Relaxed structures from a DFT study of an O vacancy near the interface of amorphous HfO2 on monolayer MoS2

They can include metastable forms and reference structures, such as a clean host or a free molecule. Learned potentials proposed many of the starting structures, and made any amorphous part.

A periodic cell (H16Hf92Mo32O191S64, charge +1, net moment 1 μB), relaxed in HSE06+D3(BJ):
395
Lattice="12.6898 10.9897 0 -12.6898 10.9897 0 0 0 19.6023" pbc="T T T"
S -3.456 4.14 1.55
S -0.284 4.139 1.549
S -5.066 6.899 1.529
S -1.875 6.886 1.519
S 1.298 6.896 1.536
S 7.626 6.901 1.523
S -9.801 9.66 1.542
S -0.276 9.66 1.52
S 2.887 9.663 1.546
S 9.225 9.672 1.537
S -5.065 12.395 1.536
S 7.622 12.397 1.538
S -6.652 15.136 1.541
S -3.454 15.128 1.546
S 6.036 15.137 1.548
S -1.872 17.875 1.513
S 1.302 17.882 1.535
S -0.274 20.649 1.513
S 1.294 1.403 1.556
S 2.869 4.143 1.569
S 4.441 6.914 1.562
S -6.651 9.657 1.562
S -3.468 9.67 1.552
S 6.036 9.665 1.569
S -8.24 12.397 1.554
S -1.871 12.404 1.57
S 1.294 12.393 1.562
S 4.449 12.4 1.561
S 10.819 12.405 1.566
S -0.282 15.128 1.55
S 2.871 15.133 1.576
S 4.444 17.902 1.569
Mo -1.863 8.725 3.045
Mo -1.863 19.715 3.036
Mo -0.289 0.478 3.086
Mo -1.873 3.246 3.099
Mo 1.289 3.229 3.106
Mo -6.643 5.986 3.078
Mo -3.474 5.986 3.061
Mo -0.289 5.981 3.07
Mo 2.875 5.982 3.09
Mo 6.046 5.987 3.069
Mo -8.229 8.739 3.095
Mo -5.064 8.727 3.069
Mo 1.298 8.729 3.066
Mo 4.459 8.738 3.096
Mo 7.629 8.729 3.062
Mo -9.818 11.48 3.098
Mo -6.647 11.484 3.09
Mo -3.479 11.49 3.082
Mo -0.29 11.467 3.091
Mo 2.871 11.481 3.103
Mo 6.043 11.487 3.095
Mo 9.212 11.488 3.076
Mo -8.227 14.225 3.093
Mo -5.058 14.23 3.07
Mo -1.874 14.236 3.1
Mo 1.289 14.219 3.111
Mo 4.462 14.226 3.102
Mo 7.632 14.229 3.074
Mo -3.472 16.976 3.054
Mo -0.288 16.972 3.068
Mo 2.875 16.972 3.095
Mo 1.299 19.717 3.062
S 1.276 1.387 4.629
S -3.475 4.167 4.616
S -0.291 4.172 4.628
S 2.886 4.154 4.638
S -5.053 6.903 4.605
S -1.89 6.9 4.583
S 1.293 6.901 4.615
S 4.471 6.897 4.62
S 7.637 6.904 4.597
S -9.823 9.64 4.625
S -6.634 9.648 4.63
S -3.459 9.62 4.566
S -0.284 9.618 4.589
S 2.868 9.638 4.628
S 6.059 9.645 4.629
S 9.233 9.62 4.56
S -8.229 12.396 4.634
S -5.065 12.407 4.62
S -1.898 12.389 4.626
S 1.275 12.378 4.634
S 4.461 12.395 4.641
S 7.63 12.405 4.621
S 10.794 12.387 4.622
S 2.885 15.146 4.644
S -6.633 15.153 4.611
S -3.477 15.16 4.612
S -0.293 15.165 4.63
S 6.058 15.151 4.618
S -1.891 17.893 4.577
S 1.291 17.894 4.615
S 4.47 17.891 4.625
S -0.285 20.608 4.583
H -3.653 10.115 6.672
H 9.042 10.129 6.671
H -1.396 7.437 6.929
H -1.409 18.437 6.929
H -3.671 3.416 7.145
H -3.678 14.394 7.134
O -10.207 13.025 7.223
O 2.482 13.034 7.212
O -0.626 2.58 7.335
O -0.801 10.665 7.261
O 11.89 10.675 7.257
O -0.638 13.566 7.326
O -0.548 18.52 7.346
O -0.538 7.52 7.355
O -3.542 10.783 7.352
O 9.15 10.797 7.352
H -6.397 16.432 7.446
H 6.297 16.422 7.443
Hf -1.971 12.185 7.536
Hf 10.724 12.196 7.543
O 1.594 4.772 7.62
O -5.958 6.292 7.555
O 6.711 6.308 7.562
O 3.631 6.632 7.648
O 1.585 15.764 7.608
O 3.626 17.613 7.642
O -8.392 9.803 7.823
O 4.301 9.809 7.819
O -7.37 14.882 7.802
O 5.323 14.881 7.804
O -3.746 13.807 7.9
O 8.954 13.816 7.91
O -10.794 9.79 7.955
O 1.897 9.785 7.954
O -7.524 12.081 8.247
Hf 1.042 2.862 8.33
Hf 3.591 4.745 8.291
Hf -9.601 11.511 8.314
Hf 3.087 11.516 8.298
O 5.166 12.091 8.252
Hf 1.031 13.856 8.319
Hf 3.587 15.725 8.28
O -1.693 16.012 8.332
O -1.673 5.004 8.35
Hf -0.038 9.296 8.4
Hf -0.041 20.292 8.392
O -5.13 8.979 8.489
O 7.554 8.996 8.483
Hf 0.099 5.83 8.563
Hf -9.451 8.233 8.622
Hf 3.243 8.24 8.63
Hf 0.089 16.824 8.553
Hf -6.111 13.584 8.65
Hf 6.582 13.591 8.661
Hf -6.716 10.22 8.836
Hf 5.973 10.233 8.838
O 1.283 7.526 9.064
O 1.277 18.523 9.053
O -5.199 11.66 9.245
O 1.048 1.129 9.3
Hf -5.487 7.05 9.258
Hf 7.191 7.068 9.262
O 7.496 11.674 9.251
O 1.04 12.112 9.279
O -3.585 6.423 9.442
O -1.984 8.84 9.41
Hf -3.588 10.056 9.401
Hf 9.102 10.067 9.399
O -2.23 11.703 9.434
O 10.462 11.713 9.441
O -3.603 17.422 9.437
O -1.989 19.836 9.4
O 2.967 3.223 9.591
Hf -3.075 4.402 9.609
O -7.396 8.078 9.564
O 5.287 8.104 9.582
O 2.95 14.204 9.58
O -5.212 15.366 9.563
Hf -3.084 15.4 9.597
O 7.489 15.369 9.572
O 0.579 4.263 9.899
O 0.542 15.252 9.867
O 3.686 5.561 10.183
O 3.718 16.523 10.173
O -9.532 11.173 10.321
O 3.164 11.18 10.302
O 0.429 20.715 10.348
O -0.488 6.542 10.448
O 0.441 9.708 10.356
O -0.485 17.544 10.444
O -6.743 13.521 10.517
O 5.959 13.529 10.532
O -1.573 3.189 10.587
O -1.591 14.187 10.576
O 3.055 19.28 10.743
O 3.05 8.302 10.754
O 8.45 8.546 10.849
O -6.912 10.568 10.767
O 5.797 10.579 10.777
Hf -2.468 7.349 10.937
O -4.233 8.534 10.858
Hf -2.472 18.342 10.925
O -4.143 13.623 11.023
O 8.563 13.636 11.042
O -6.199 6.215 11.082
O 6.472 6.216 11.074
Hf 0.881 7.939 11.172
Hf -11.519 11.521 11.187
Hf 1.165 11.519 11.164
Hf 0.873 18.954 11.164
Hf 4.607 6.988 11.301
O -3.814 10.924 11.31
O 8.885 10.931 11.315
Hf -2.389 12.56 11.307
Hf 10.313 12.553 11.329
Hf 4.619 17.971 11.281
O -2.418 5.341 11.385
Hf -5.588 12.045 11.414
Hf 7.117 12.055 11.429
O -2.422 16.337 11.364
Hf 2.934 4.008 11.458
Hf 2.971 14.972 11.452
Hf -5.855 15.138 11.546
Hf -0.485 4.665 11.621
Hf 6.861 15.148 11.564
Hf -0.483 15.667 11.614
Hf 4.05 10.211 11.832
Hf -8.655 10.194 11.851
O 1.494 5.438 11.996
O 1.525 16.378 11.958
O 1.789 2.313 12.104
O -1.032 8.25 12.125
O 1.808 13.281 12.095
O -1.045 19.25 12.125
O -0.636 0.769 12.206
O -0.637 11.766 12.181
O 4.876 4.228 12.294
O 4.907 15.22 12.299
O -7.471 8.599 12.483
O 5.186 8.61 12.514
O -10.624 10.231 12.472
O 2.085 10.259 12.467
Hf -4.41 9.304 12.763
Hf 8.286 9.3 12.76
O -3.388 7.406 13.006
O 1.542 7.889 13.034
O -8.151 11.613 13.047
O -5.825 13.409 13.036
O -4.499 15.663 13.018
O -3.401 18.387 12.978
O 1.529 18.861 13.014
O -4.487 4.683 13.057
O 3.76 6.534 13.142
O 4.553 11.6 13.064
O 6.877 13.412 13.056
O 3.785 17.518 13.136
O -5.56 10.868 13.165
O 7.144 10.872 13.176
O -2.869 12.687 13.29
O 9.829 12.683 13.313
O -0.366 3.62 13.387
O -0.36 14.57 13.353
O -2.719 9.846 13.527
O 9.977 9.826 13.523
O -0.478 17.137 13.629
O 2.769 4.053 13.7
O 2.803 15.01 13.682
O -0.449 6.204 13.753
Hf 1.767 6.1 14.013
Hf 1.807 17.058 13.969
Hf -1.619 18.923 14.045
Hf 1.325 2.604 14.143
Hf -1.612 7.974 14.055
Hf 11.204 11.338 14.139
Hf -1.488 11.365 14.116
Hf 1.339 13.598 14.122
O -6.641 5.964 14.219
O 6.026 5.971 14.18
Hf -7.653 7.749 14.323
Hf 5.012 7.744 14.349
Hf 1.63 9.482 14.327
Hf -4.145 14.003 14.266
Hf 8.562 14.011 14.295
Hf 4.632 4.498 14.43
Hf -4.604 6.296 14.415
O -5.486 8.32 14.394
O 7.204 8.311 14.38
Hf -6.781 11.889 14.428
Hf 5.927 11.887 14.442
Hf 4.662 15.467 14.432
Hf -4.624 17.266 14.369
Hf 1.614 20.434 14.366
O -0.394 9.631 14.499
O -0.426 20.557 14.558
O -10.993 11.52 14.653
O 1.73 11.516 14.693
O -9.123 9.099 14.825
O 3.541 9.1 14.932
O -7.879 13.515 15.125
O 4.797 13.495 15.122
Hf -1.104 15.773 15.139
O -2.679 17.156 15.107
Hf -1.1 4.777 15.214
O -2.65 6.2 15.164
O -0.231 1.761 15.347
O -0.213 12.768 15.334
O 0.956 15.547 15.308
O 0.96 4.578 15.362
O 1.294 7.661 15.439
O -2.484 14.261 15.441
O 1.385 18.519 15.36
O -2.485 3.276 15.471
O -4.843 4.548 15.532
O 3.443 5.904 15.472
O -5.139 12.765 15.524
O -4.875 15.512 15.489
O 3.454 16.813 15.47
O -6.97 10.306 15.649
O 7.543 12.791 15.552
O 5.761 10.304 15.682
O -2.451 11.53 15.811
O 10.211 11.509 15.811
O -2.641 8.71 15.886
O 9.871 8.707 15.884
O 2.274 2.582 16.099
O 2.281 13.579 16.117
O -7.448 7.809 16.357
O 5.312 7.799 16.366
O -0.698 17.558 16.365
O 7.885 6.899 16.455
O -4.812 6.967 16.498
O -0.684 6.427 16.577
Hf -5.63 8.918 16.574
Hf 7.185 8.872 16.551
O -11.036 9.669 16.628
O -7.405 15.54 16.575
O 5.291 15.466 16.607
Hf -11.397 11.698 16.703
Hf 1.298 11.75 16.71
Hf -8.794 9.507 16.834
Hf 4.069 9.538 16.877
Hf -1.447 2.062 17.044
Hf -1.448 13.09 17.006
Hf -2.5 7.114 17.141
O -4.571 10.507 17.138
Hf -8.44 13.434 17.077
Hf 4.251 13.496 17.078
O -0.85 15.089 17.132
Hf -2.516 18.09 17.091
O -0.823 4.023 17.178
O 8.104 10.535 17.18
Hf 0.824 18.725 17.217
Hf 1.253 3.951 17.313
Hf -5.475 5.075 17.341
Hf 0.795 7.625 17.311
Hf -2.377 10.184 17.347
O 3.288 11.432 17.293
O -9.334 11.515 17.276
Hf 1.225 14.996 17.277
Hf -5.475 16.049 17.311
Hf 3.827 6.004 17.437
Hf 10.266 10.181 17.354
O -0.531 11.07 17.369
O 12.084 11.107 17.415
Hf 3.801 16.993 17.439
Hf -4.915 12.525 17.488
Hf 7.74 12.541 17.519
O 2.998 8.017 17.698
O 1.619 16.926 17.831
O 3.063 18.906 17.794
O 1.692 5.896 17.906
O 5.773 12.548 17.885
O -6.862 12.552 17.886
O -1.089 19.446 17.905
O 0.598 2.18 18.021
O 3.289 3.996 18.019
O -1.022 8.454 17.961
O 0.539 13.216 17.986
O 3.242 15.01 18.038
O -7.04 9.467 18.128
O -4.838 14.41 18.103
O -3.517 5.647 18.231
O 8.951 8.491 18.237
O 5.782 9.342 18.162
O -2.897 12.243 18.173
O 9.746 12.27 18.185
O 7.793 14.423 18.16
O -3.515 16.644 18.223
O -3.632 8.536 18.285
O -7.024 6.085 18.505
O 5.684 6.087 18.513
H -6.866 10.342 18.496
H -3.146 15.868 18.65
H -3.15 4.874 18.666
H 6.013 10.128 18.665
H 5.875 6.875 19.027
H -6.861 6.845 19.068
H 8.783 8.34 19.168
H -3.713 8.445 19.235

A periodic cell (H16Hf92Mo32O191S64), relaxed in HSE06+D3(BJ):
395
Lattice="12.6898 10.9897 0 -12.6898 10.9897 0 0 0 19.6023" pbc="T T T"
S -3.443 4.126 1.547
S -0.269 4.127 1.55
S -5.053 6.887 1.527
S -1.86 6.873 1.515
S 1.314 6.881 1.537
S 7.637 6.888 1.528
S -9.788 9.648 1.546
S -0.26 9.646 1.515
S 2.902 9.648 1.546
S -3.452 9.657 1.543
S -5.053 12.384 1.534
S 7.637 12.383 1.539
S -6.64 15.126 1.544
S -3.442 15.118 1.545
S -0.269 15.117 1.548
S 6.05 15.124 1.546
S -1.859 17.864 1.517
S 1.315 17.871 1.538
S -0.262 20.636 1.518
S 1.307 1.39 1.559
S 2.884 4.131 1.574
S 4.455 6.901 1.57
S -6.639 9.645 1.562
S 6.051 9.646 1.565
S 9.236 9.659 1.55
S -8.228 12.386 1.558
S -1.857 12.392 1.564
S 1.309 12.381 1.558
S 4.463 12.386 1.56
S 10.832 12.391 1.567
S 2.885 15.121 1.575
S 4.457 17.89 1.57
Mo -1.849 8.712 3.04
Mo -1.849 19.702 3.043
Mo -0.276 0.465 3.089
Mo -1.86 3.234 3.099
Mo 1.302 3.216 3.109
Mo -6.63 5.973 3.077
Mo -3.46 5.974 3.057
Mo -0.275 5.969 3.07
Mo 2.888 5.969 3.096
Mo 6.06 5.974 3.076
Mo -8.215 8.726 3.098
Mo -5.049 8.715 3.066
Mo 1.312 8.715 3.065
Mo 4.474 8.726 3.099
Mo 7.64 8.715 3.069
Mo -9.805 11.468 3.101
Mo -6.633 11.472 3.09
Mo -3.464 11.477 3.076
Mo -0.276 11.455 3.086
Mo 2.884 11.468 3.102
Mo 6.056 11.472 3.094
Mo 9.225 11.478 3.081
Mo -8.214 14.213 3.098
Mo -5.044 14.217 3.069
Mo -1.86 14.224 3.096
Mo 1.302 14.206 3.108
Mo 4.476 14.213 3.1
Mo 7.645 14.217 3.073
Mo -3.46 16.964 3.057
Mo -0.275 16.959 3.07
Mo 2.888 16.96 3.096
Mo 1.312 19.705 3.066
S 1.288 1.375 4.633
S 2.899 4.141 4.643
S -3.462 4.157 4.614
S -0.279 4.16 4.629
S -5.038 6.891 4.602
S -1.878 6.889 4.58
S 1.304 6.891 4.617
S 4.484 6.886 4.626
S 7.652 6.889 4.603
S -9.809 9.627 4.628
S -6.618 9.635 4.63
S -3.443 9.609 4.562
S -0.272 9.607 4.586
S 2.88 9.627 4.628
S 6.07 9.634 4.633
S 9.246 9.608 4.566
S -8.214 12.382 4.637
S -5.049 12.393 4.617
S -1.884 12.376 4.62
S 1.287 12.365 4.631
S 4.474 12.382 4.639
S 7.64 12.394 4.622
S 10.807 12.377 4.624
S -6.618 15.137 4.615
S -3.463 15.145 4.612
S -0.28 15.149 4.628
S 2.898 15.131 4.643
S 6.071 15.138 4.617
S -1.877 17.877 4.581
S 1.304 17.88 4.618
S 4.484 17.877 4.626
S -0.271 20.596 4.589
H -3.653 10.123 6.672
H 9.04 10.12 6.672
H -1.426 7.435 6.947
H -1.421 18.434 6.946
H -3.674 3.411 7.139
H -3.675 14.4 7.137
O -10.216 13.028 7.223
O 2.479 13.032 7.212
O -0.637 2.576 7.334
O -0.558 7.522 7.349
O -0.81 10.668 7.252
O 11.885 10.668 7.259
O -3.549 10.796 7.349
O 9.143 10.793 7.349
O -0.636 13.566 7.328
H -6.402 16.425 7.446
H 6.293 16.429 7.449
O -0.553 18.517 7.351
Hf -1.974 12.192 7.542
Hf 10.717 12.189 7.544
O 1.582 4.77 7.616
O -5.971 6.303 7.557
O 6.719 6.297 7.552
O 3.619 6.624 7.645
O 1.585 15.766 7.61
O 3.622 17.622 7.642
O -8.399 9.81 7.824
O 4.291 9.808 7.813
O -7.376 14.88 7.803
O 5.317 14.884 7.799
O 1.887 9.789 7.944
O -3.742 13.81 7.901
O 8.946 13.808 7.902
O -10.8 9.79 7.957
O 5.16 12.087 8.246
Hf 1.029 2.863 8.336
Hf 3.581 4.736 8.29
O -1.694 5.016 8.337
Hf -9.611 11.516 8.319
Hf 3.079 11.514 8.304
O -7.534 12.088 8.259
Hf 1.034 13.856 8.323
Hf 3.585 15.733 8.284
O -1.692 16.006 8.332
Hf -0.048 9.297 8.391
Hf -0.045 20.288 8.402
O -5.141 8.993 8.485
O 7.551 8.99 8.481
Hf 0.086 5.831 8.564
Hf -9.456 8.239 8.629
Hf 3.232 8.239 8.619
Hf 0.087 16.822 8.56
Hf -6.115 13.588 8.663
Hf 6.575 13.588 8.656
Hf -6.727 10.229 8.846
Hf 5.964 10.227 8.835
O 1.27 7.534 9.05
O 1.274 18.521 9.055
O -5.205 11.669 9.248
O 7.486 11.668 9.243
O 1.042 1.123 9.3
Hf -5.497 7.064 9.261
Hf 7.193 7.06 9.255
O 1.047 12.116 9.283
O -3.599 6.431 9.438
O -1.996 8.845 9.399
Hf -3.597 10.065 9.402
Hf 9.093 10.063 9.401
O -2.233 11.708 9.437
O 10.456 11.707 9.438
O -3.598 17.422 9.432
O -1.994 19.836 9.402
O 2.947 3.214 9.589
Hf -3.084 4.409 9.605
O -7.404 8.094 9.569
O 5.285 8.092 9.558
O 2.95 14.211 9.579
O -5.209 15.368 9.564
Hf -3.084 15.399 9.6
O 7.481 15.367 9.564
O 0.541 4.263 9.879
O 0.544 15.252 9.874
O 3.702 5.537 10.178
O 3.705 16.535 10.172
O 0.424 9.724 10.341
O -9.532 11.168 10.323
O 3.161 11.172 10.306
O -0.489 6.552 10.45
O -0.494 17.54 10.444
O 0.431 20.705 10.354
O -6.744 13.529 10.528
O 5.945 13.528 10.521
O -1.592 3.195 10.587
O -1.592 14.186 10.58
O 3.046 8.295 10.736
O 3.047 19.281 10.748
O 8.446 8.541 10.85
O -6.909 10.575 10.779
O 5.781 10.572 10.767
Hf -2.476 7.354 10.934
O -4.243 8.543 10.851
Hf -2.477 18.343 10.932
O -4.143 13.631 11.029
O 8.546 13.628 11.029
O -6.21 6.218 11.074
O 6.477 6.216 11.068
Hf 0.867 7.965 11.167
Hf -11.524 11.515 11.19
Hf 1.165 11.522 11.175
Hf 0.869 18.941 11.174
Hf 4.608 6.987 11.279
O -3.819 10.932 11.31
O 8.87 10.929 11.309
Hf -2.39 12.559 11.319
Hf 10.301 12.556 11.321
Hf 4.609 17.974 11.29
O -2.427 5.348 11.373
Hf -5.591 12.054 11.43
Hf 7.098 12.051 11.421
O -2.429 16.337 11.369
Hf 2.96 3.986 11.467
Hf 2.955 14.982 11.456
Hf -0.489 4.673 11.629
Hf -5.84 15.146 11.561
Hf 6.846 15.145 11.556
Hf -0.491 15.663 11.623
Hf 4.034 10.201 11.847
Hf -8.654 10.203 11.863
O 1.509 5.391 11.976
O 1.51 16.398 11.961
O 1.799 2.297 12.102
O -1.049 8.267 12.121
O 1.796 13.293 12.088
O -1.05 19.251 12.12
O -0.645 0.77 12.193
O -0.643 11.761 12.186
O -7.793 15.212 12.3
O 4.893 15.223 12.293
O -7.478 8.603 12.489
O 5.21 8.601 12.479
O -10.619 10.243 12.486
O 2.069 10.244 12.458
Hf -4.417 9.303 12.763
Hf 8.273 9.302 12.761
O -4.495 4.681 13.036
O -3.403 7.403 12.99
O 1.525 7.87 13.014
O -8.134 11.624 13.049
O 4.551 11.623 13.034
O -5.816 13.42 13.047
O 6.868 13.417 13.042
O -4.49 15.675 13.04
O -3.404 18.393 12.99
O 1.524 18.87 13.025
O 3.77 6.53 13.118
O 3.77 17.526 13.134
O -5.551 10.877 13.178
O 7.134 10.874 13.168
O -2.871 12.69 13.299
O 9.819 12.686 13.301
O -0.371 3.592 13.369
O -0.369 14.582 13.359
O -2.725 9.838 13.52
O 9.964 9.837 13.52
O 2.793 4.027 13.692
O -0.478 6.168 13.668
O 2.792 15.017 13.68
O -0.479 17.151 13.664
Hf 1.788 6.086 13.983
Hf 1.791 17.061 13.98
Hf -1.622 18.942 14.05
Hf 1.331 2.602 14.141
Hf -1.622 7.956 14.052
Hf -1.492 11.354 14.126
Hf 11.197 11.351 14.131
Hf 1.327 13.592 14.131
O -6.654 5.961 14.197
O 6.039 5.959 14.185
Hf -7.657 7.747 14.331
Hf 5.023 7.738 14.32
Hf -4.133 14.019 14.285
Hf 8.554 14.013 14.281
Hf 4.65 4.481 14.44
Hf -4.62 6.293 14.397
O -5.495 8.32 14.387
O 7.19 8.32 14.385
Hf 1.614 9.464 14.359
Hf -6.772 11.892 14.447
Hf 5.913 11.893 14.431
Hf 4.648 15.469 14.439
Hf -4.618 17.287 14.401
Hf 1.614 20.441 14.38
O -0.421 9.601 14.524
O -0.419 20.586 14.523
O -10.978 11.527 14.667
O 1.706 11.521 14.65
O -9.122 9.098 14.835
O 3.563 9.093 14.808
O -2.674 6.184 15.132
O -7.88 13.506 15.14
O 4.799 13.497 15.128
O -2.667 17.183 15.137
Hf -1.104 4.788 15.175
Hf -1.103 15.778 15.177
O -0.23 1.764 15.342
O 0.954 4.571 15.324
O -0.23 12.748 15.327
O 0.954 15.54 15.32
O 1.343 7.589 15.385
O 1.354 18.526 15.369
O -2.486 3.281 15.453
O -4.86 4.539 15.511
O 3.445 5.866 15.452
O -5.144 12.792 15.539
O 7.541 12.782 15.531
O -2.481 14.271 15.452
O -4.853 15.539 15.517
O 3.449 16.829 15.467
O -6.969 10.313 15.662
O 5.715 10.312 15.65
O -2.476 11.524 15.806
O 10.208 11.528 15.806
O -2.724 8.709 15.872
O 9.992 8.713 15.876
O 2.275 2.593 16.103
O 2.272 13.559 16.095
O -0.693 6.522 16.448
O -7.434 7.819 16.358
O 5.235 7.799 16.352
O -4.83 6.943 16.475
O 7.86 6.96 16.482
O -0.677 17.497 16.458
Hf -5.61 8.911 16.582
Hf 7.062 8.911 16.573
O -11.027 9.675 16.637
O -7.395 15.531 16.584
O 5.292 15.498 16.592
Hf -11.39 11.71 16.71
Hf 1.3 11.67 16.68
Hf -8.785 9.51 16.841
Hf 3.902 9.531 16.802
Hf -1.445 2.086 17.03
Hf -1.429 13.061 17.024
Hf -2.508 7.113 17.111
Hf 4.235 13.435 17.083
Hf -8.443 13.451 17.094
Hf -2.481 18.112 17.116
O -0.835 4.072 17.153
Hf 0.819 7.727 17.247
O -4.594 10.534 17.152
O 8.093 10.515 17.154
O -0.834 15.048 17.154
Hf 0.851 18.704 17.245
Hf 1.244 3.986 17.288
Hf -5.482 5.07 17.323
Hf -2.409 10.18 17.339
Hf 10.288 10.188 17.344
O -9.334 11.525 17.293
O 3.319 11.495 17.295
Hf 1.237 14.948 17.287
Hf -5.478 16.078 17.327
Hf 3.808 6.022 17.421
O -0.572 11.073 17.375
O 12.091 11.123 17.41
Hf 3.807 16.964 17.441
Hf 7.756 12.536 17.497
Hf -4.919 12.552 17.505
O 3.004 7.974 17.737
O 1.66 5.931 17.844
O 1.657 16.891 17.844
O 3.073 18.895 17.792
O -1.078 8.459 17.94
O 5.803 12.545 17.894
O -6.868 12.57 17.909
O -1.028 19.454 17.926
O 0.572 2.214 18.005
O 3.27 4.015 18.024
O 0.562 13.173 17.996
O 3.26 14.966 18.037
O 5.659 9.435 18.134
O -7.031 9.462 18.136
O -4.857 14.438 18.133
O 7.816 14.419 18.132
O -3.518 5.655 18.224
O -3.712 8.52 18.247
O -2.913 12.256 18.18
O 9.754 12.266 18.177
O -3.506 16.657 18.22
O 9.041 8.529 18.274
O -7.018 6.08 18.514
O 5.666 6.106 18.513
H -6.849 10.339 18.496
H 5.846 10.295 18.527
H -3.147 4.872 18.636
H -3.139 15.864 18.617
H 5.837 6.891 19.038
H -6.857 6.858 19.052
H -3.82 8.406 19.192
H 8.951 8.403 19.219
